{"formula": "Pa2O5", "sg": "Ima2", "xc": "r2SCAN+rVV10", "calculated band gap [eV]": 2.8}
{"formula": "trigonal Cs₂ZrF₆ (cesium hexafluorozirconate)", "sg": "P3̄m1", "xc": "GW (G₀W₀@r2SCAN)", "calculated band gap [eV]": 11.5}